According to rev-vdW-DF2, the reaction CpH* → (Cp)* + H* on Al/Cu-terminated η2-CuAl(001) (axes b < c < a) (remark: this method missed its lab check) has an activation barrier from the adsorbed reactant of 0.87 eV and an energy of the transition state relative to the gas-phase reactant of -0.77 eV.

According to HSE06-D3//r2SCAN+rVV10, Hf(NMe2)4 adsorbed on bare amorphous HfO2 (coverage 0.84 per nm², intact) (remark: not checked against measurements; one small patch, and a learned potential made the glass) has an adsorption energy (negative if bound) of -3.98 eV.

At the HSE06 on r2SCAN geometries level, an H atom (neighbours Zn at 1.76 Å (which has 3 O), Zn at 1.78 Å (3 O), Zn at 1.97 Å (3 O); nearest O at 2.75 and 2.84 Å) at an O vacancy holding one H (charge +1; as H on metal; the missing O was bonded to 4 Zn; nearest metals Zn at 1.9 Å, Zn at 2.0 Å, Zn at 2.0 Å, Zn at 2.6 Å and In at 3.0 Å) in indium zinc oxide (amorphous, 1 In per 5 Zn) (remark: such values missed their lab check, which had only other elements; a learned potential made the glass) shows a quadrupole coupling C_Q of ²H of 0.038 MHz and a field-gradient asymmetry η of 0.55.

According to PBEsol + Kubo-Greenwood, amorphous Co65W35 (melt-quenched, begun with parallel moments, atoms at rest) (remark: this method missed its lab check on glasses; not fully relaxed; a learned potential made the glass) has a residual resistivity of one spin channel alone (spin parallel to the starting moments) of 240 μΩ cm and a residual resistivity of one spin channel alone (spin antiparallel to the starting moments) of 250 μΩ cm.

According to PBEsol on r2SCAN+rVV10 geometries, a (010) slab in vacuum with 12 cation layers cleaved from bulk θ-Al₂O₃ (space group C2/m) (indexed on a 11.8 × 2.9 × 5.6 Å cell, bare) (remark: not checked against measurements) has a surface energy (mean of both faces) of 1.77 J/m2, an energy relative to the bulk α (corundum, R-3c) phase of 389.4 meV per cation and a magnitude of the difference between its faces' vacuum levels of 0.00 eV.

According to transition-state theory on RPBE//r2SCAN+rVV10, the reaction O-H* + AlMe3 → O-AlMe2* + CH4 (first ligand exchange) on GaN(0001) with 0.75 ML OH and 0.25 ML H₂O on the uppermost Ga atoms (ML per top Ga) (1.05 nm² cell) (remark: r2SCAN+rVV10 missed its lab check on barriers; other bonds change too; the polar slab has an unscreened field) has a log10 of the rate constant of crossing the barrier in s⁻¹ (from the adsorbed state, 100 °C) of 8.9.

At the HISS level, a substitutional Tc impurity at the In site in InP (net spin 2 μB at charge +2 and 1 μB at charge +1) (remark: such values missed their lab check) shows a relaxation energy (charge +2, from the geometry of charge +1) of 0.12 eV, a Huang Rhys factor (charge +2, from the geometry of charge +1) of 5.9, an effective phonon energy (charge +2, along the +2/+1 configuration coordinate) of 18 meV, a relaxation energy (charge +1, from the geometry of charge +2) of 0.13 eV, a Huang Rhys factor (charge +1, from the geometry of charge +2) of 5.9 and an effective phonon energy (charge +1, along the +2/+1 configuration coordinate) of 19 meV.

According to ωB97M-V//ωB97X-D3(BJ), the gas-phase dissociative ionization e⁻ + Mn(OH)(hfac) → Mn(OH)⁺ + hfac + 2 e⁻ (hfac: hexafluoroacetylacetonato) (remark: not checked against measurements) has a thermochemical threshold energy at 0 K of 12.09 eV.

According to RPBE//r2SCAN+rVV10, the etch step *Ga + *OH + HI(g) → *Ga-I + H2O(g) (HI turning OH into H2O) on hydroxylated β-Ga2O3(010), with 5.8 terminal OH and 5.8 bridging OH per nm² (1.37 nm² cell) (remark: not checked against measurements; a barrierless path may exist; a better way to the gas may need less; a higher saddle may lie on the way; the saddle covers only a later part of the step) has an overall barrier (largest rise from any state to a later one, desorption included) of 0.57 eV.

At the RPBE//r2SCAN+rVV10 level, the etch step *TaF2 + *F → TaF3(g) (the Ta is an adatom, and takes F from the terrace) on Ta(110) bearing 0.8 terrace F per nm² (1.23 nm² cell) (remark: not checked against measurements; a structure isn't fully relaxed) shows an overall barrier (largest rise from any state to a later one, desorption included) of 2.89 eV.

At the HSE06 ΔSCF on r2SCAN+rVV10 geometries level, a Cl atom (bonded to Si, and to Si of the surface; Cl-Si 2.48 Å, Cl-surface Si 2.08 Å) of intact adsorbed Si2Cl6 on bare (0001)-oriented β-Si₃N₄ surface (coverage 0.67 per nm²) (remark: its lab check passed, but had no case like this; the surface is metastable, as it has a lower form; partly dissociated, with a bond stretched by over 18%; at best metastable, as a reacted form is lower) shows a core-level Cl 2p3/2 binding energy (from the vacuum level of the adsorbate-free surface, calibrated to one measured line) of 205.47 eV.

According to r2SCAN meta-GGA, vacancy-mediated migration of Ca in NiSi₂ (Fm-3m) (on Si's site, paired with a vacancy of Si) has a Bader charge of Ca (in the lowest state) of 1.31 e, a magnetic moment of Ca (in the lowest state) of 0 μB, a relaxation volume (in the lowest state) of 1.0 Å³, a shortest Ca-Ni distance (in the lowest state) of 2.42 Å and a shortest Ca-Si distance (in the lowest state) of 3.01 Å.

At the PBEsol on r2SCAN geometries level, an interstitial Sc atom in porous organosilicate glass (SiCOH) with two methyls per three Si atoms (charge +2, Fermi level at mid-gap, mean over cells' lowest sites) (remark: not checked against measurements; the glass is a bond-switching model) shows a solution energy (against bulk Sc) of 1.19 eV and a solution energy (against a free Sc atom) of -3.34 eV.

According to collision-limit rate theory on PBE0-D3(BJ)//ωB97X-D3(BJ), the gas-phase formation of Ta(NH₂)₂F₃ and HF from Ta(NH₂)F₄ and NH₃ by protonolysis (remark: the same calculation in ωB97M-V missed its lab check on rates; no saddle was found, and the real rate may be far lower) has a log10 of an upper bound on the rate constant in cm³ molecule⁻¹ s⁻¹ (100 °C, high-pressure limit) of -19.7, a log10 of an upper bound on the rate constant in cm³ molecule⁻¹ s⁻¹ (200 °C, high-pressure limit) of -17.5, a log10 of an upper bound on the rate constant in cm³ molecule⁻¹ s⁻¹ (300 °C, high-pressure limit) of -16.0 and a log10 of an upper bound on the rate constant in cm³ molecule⁻¹ s⁻¹ (400 °C, high-pressure limit) of -14.9.

According to r2SCAN+rVV10, the reaction In(CH3)3(g) → In(CH3)2* + CH3* (dissociative adsorption) at neighbouring atoms of two dimers in one row (bare Si and bare Si) on 2×1-reconstructed Si(001), otherwise H-terminated (2.36 nm² cell) has a length of the new In-Si bond in the product of 2.59 Å and a length of the new C-Si bond in the product of 1.89 Å.

According to DD-PBE0 on HSE06 geometries, a pair made of a substitutional Ga impurity at the Hf site and a substitutional N impurity at the O site in ordered Hf₀.₅Zr₀.₅O₂ (Pc) (polar orthorhombic phase, Hf and Zr in alternate (001) planes, charge -1, spin 1/2, on the O site with 2 Hf and 1 Zr at a mean 2.11 Å, about C1 symmetry, nucleus: Ga with 1 N at 1.95 Å and 5 O at 2.00 to 2.15 Å, part of the defect, 1.95 Å from the atom with the most spin) (remark: this charge is never the stable one; the isotropic part lacks core polarization) has an isotropic ⁶⁹Ga hyperfine coupling a of -167 MHz and an axial ⁶⁹Ga hyperfine coupling b (A∥ = a + 2b) of 2.62 MHz.

At the HSE06 on r2SCAN geometries level, an O atom (bonded to 1 In and 2 Zn; to 2 In and 2 Zn without the defect; 3.05 Å from the defect) at an O vacancy (charge 0; the missing O was bonded to 3 In and 1 Zn; nearest metals In at 1.8 Å, In at 2.0 Å, Zn at 2.5 Å, In at 2.7 Å and In at 3.5 Å) in indium zinc oxide (amorphous, 1 In per 3 Zn) (remark: such values missed their lab check; a learned potential made the glass; it may ionize in a larger cell) shows a quadrupole coupling C_Q of ¹⁷O of -4.57 MHz.

At the DD-r2SCAN level, a substitutional N impurity at the O site in α-quartz GeO₂ (P3₁21) (net spin 2 μB at charge +1 and 1 μB at charge 0) (remark: the same atoms are lower as another defect; from an extrapolated curve; such barriers missed their lab check, and real ones can be far lower) shows a classical capture barrier from the configuration-coordinate curves (electron capture at charge +1) of 1.37 eV and a classical capture barrier from the configuration-coordinate curves (hole capture at charge 0) of 0.30 eV.

According to r2SCAN meta-GGA, one He atom captured by the C monovacancy in WC (P-6m2) (He next to 4 W and 1 C) (remark: not checked against measurements) has a binding energy of interstitial He to the vacancy (positive if they attract, without zero-point energy) of 1.39 eV and a binding energy of interstitial He to the vacancy (positive if they attract, with zero-point energy) of 1.43 eV.

At the LAK on r2SCAN geometries level, a Zn atom (neighbours O at 1.95, 1.96 and 1.96 Å; nearest metal Ga at 2.89 Å; 1.72 Å from the defect) at an O vacancy with one H 3.6 Å away (charge 0; as H on metal; the missing O was bonded to 3 In and 1 Ga; the metals nearest to the vacant site are Zn at 1.7 Å, Ga at 1.8 Å, In at 2.5 Å, Zn at 2.9 Å and Zn at 3.5 Å) in amorphous phase of In-Ga-Zn-O with 3:1:2 cation stoichiometry (remark: a learned potential made the glass; this form is never the stable one in HSE06) shows a net s spin on the atom (in its PAW sphere) of 0.035 electrons, a net p spin on the atom (in its PAW sphere) of 0.042 electrons and a net d spin on the atom (in its PAW sphere) of 0.009 electrons.

According to r2SCAN+rVV10, the etch step (*Si)3CH + HF(g) + HF(g) → (*Si)3CF + HF(g) + H2(g) (HF replacing H, with a second HF as the proton's relay) on 4H-SiC(000-1):H (1 H per top C) (0.98 nm² cell) (remark: on the hexagonally stacked one of this polytype's two terraces) has a length of the new C-F bond in the product of 1.46 Å.

According to ωB97M-V/SMD//B3LYP-D4 with no outer waters, aqueous-phase [MoO(C₂H₄NO₂)(OH)₂(H₂O)] (distorted octahedral, doublet, ligand bound by 1 amine N and 1 carboxyl O; ligand, in any protonation state: glycinate) has an intrinsic atomic orbital charge on Mo of 1.78 e, an intrinsic atomic orbital charge on the glycinate ligand of -0.49 e, a mean intrinsic atomic orbital charge per hydroxide ligand of -0.44 e, an intrinsic atomic orbital charge on the water ligand of 0.18 e, an intrinsic atomic orbital charge on the oxo ligand of -0.59 e and an intrinsic atomic orbital charge on the most positive H of 0.444 e.

According to rev-vdW-DF2 on r2SCAN+rVV10 geometries, one He atom in amorphous phase of La₂O₃ (at one cell's lowest site, centred 2.62 Å from the nearest atom of the undisturbed glass, closest contact He to O 2.68 Å) (remark: not checked against measurements; a learned potential made the glass) has a solution energy (from the free gas, negative if bound) of 0.20 eV.

At the TASK on r2SCAN geometries level, crystalline SiGe (F-43m) containing 6.25 Zn_Si impurities per hundred Si sites (1.5×10²¹ cm⁻³) (ordered alloy, periodic array of neutral dopants, at the undoped r2SCAN lattice, no spin-orbit coupling) (remark: the same calculation in HSE06 missed its lab check) shows a calculated change in the band gap on doping (between the host-like band edges) of -0.249 eV.

At the rev-vdW-DF2 level, an ordered monolayer of the amine C10H6F17N (R-NH2 → RNH2*, R = 1H,1H,2H,2H-perfluorodecyl) on pristine Al(111) (2.42 molecules per nm², 1 per cell) shows a number of gauche bonds in the tails of 0 per cell, a mean number of bonds to the surface of 1 per molecule and a bond length from the molecule's N to the surface's Al of 2.15 Å.

According to r2SCAN + Landauer transport, the boundary in a bicrystal of WC-type TaN twinned on (31-41) (remark: this method missed its lab check on pure metals' clean boundaries; sensitive to the cell, as the crystal has few channels) has a specific resistance of 48.9 fΩ m², a mean electron reflection probability of 62.6 % and a Landauer conductance per area of 0.01282 ×10¹⁵ S/m².

According to ωB97M-V/SMD//B3LYP-D4, the aqueous cleavage of the Al-O bond of AlCl2(H2O)-OAl(OH)2(H2O) (a cluster model of Al2O3) by HF with H3O⁺ (3 further explicit waters, etchant at 1 mol/L, its parts already together, a path on which the metal first binds the new group) (remark: this method missed its lab check; includes the metal's uptake of water; the metal may hold too few waters; forms with a further bridge, which can be much lower, were left out) has an electronic energy of the reactant complex relative to the separated reactants of -172.6 kJ/mol, an electronic energy of the first transition state relative to the separated reactants (Al-F forms and H transfer) of -139.5 kJ/mol, an electronic energy of the intermediate relative to the separated reactants (with the bond whole and a new group other than water on the metal) of -204.7 kJ/mol, an electronic energy of the second transition state relative to the separated reactants (Al-O breaks) of -156.5 kJ/mol and an electronic energy of the product complex relative to the separated reactants of -167.7 kJ/mol.

At the optB86b-vdW on r2SCAN geometries level, a Mn interstitial defect in VN (P-6m2) (remark: not checked against measurements) shows a solution energy (against bulk Mn) of 7.58 eV.

According to r2SCAN+rVV10, a polar o-phase (Pca21) Hf₀.₅Zr₀.₅O₂ (111) layer between two grounded Pt (111) contacts (6 cation planes thick, ordered alloy, fcc Pt strained to fit the film, abrupt single-domain model, polarization counted from cubic fluorite, with 1 O added for each outermost cation at its top interface, polarized toward the top interface, planes counted from the interface that the polarization points away from) (remark: not checked against measurements; an electrode reconstructed) has an out-of-plane polar cation-anion offset in cation plane 1 of 0.16 Å, an out-of-plane polar cation-anion offset in cation plane 2 of 0.20 Å, an out-of-plane polar cation-anion offset in cation plane 3 of 0.20 Å, an out-of-plane polar cation-anion offset in cation plane 4 of 0.20 Å, an out-of-plane polar cation-anion offset in cation plane 5 of 0.20 Å and an out-of-plane polar cation-anion offset in cation plane 6 of 0.23 Å.

At the r2SCAN meta-GGA level, an O atom (bonded to 1 Ga and 2 Zn; 2.95 Å from the defect) at an O vacancy (charge +2; the missing O was bonded to 2 Ga and 2 Zn; nearest metals Ga at 2.2 Å, Zn at 2.4 Å, Ga at 2.4 Å, Zn at 2.7 Å and Zn at 2.8 Å) in gallium zinc oxide (amorphous, 2 Ga per 1 Zn) (remark: not checked against measurements; a learned potential made the glass; without the cell's charged background, about 0.2 eV higher per unit of positive charge; with the core hole its sign may differ) shows an initial-state O 1s binding-energy shift (relative to its element's mean in the defect-free film) of 0.10 eV and an initial-state O 1s binding-energy shift (relative to the same atom without the defect) of 0.35 eV.

According to rev-vdW-DF2, the reaction Hf(MeCp)2(NH3)* → Hf(MeCp)(NH3)* + (MeCp)* on Hf/N-terminated HfN(100) (remark: this method puts whole depositions too far uphill) has a reaction energy (each species adsorbed separately) of -0.59 eV.

At the ωB97X-D3(BJ) level, the reactant-side complex in the gas-phase protolytic ligand exchange ReF₆ + (CH₃)₂NNH₂ → Re(CH₃N(CH₃)NH)F₅ + HF (doublet) shows a Re-F distance (bond that the reaction breaks) of 1.88 Å, a Re-F Mayer bond order (bond that the reaction breaks) of 0.89, a H-N distance (bond that the reaction breaks) of 1.02 Å, a H-N Mayer bond order (bond that the reaction breaks) of 0.97, a Re-N distance (bond that the reaction forms) of 2.31 Å and a Re-N Mayer bond order (bond that the reaction forms) of 0.63.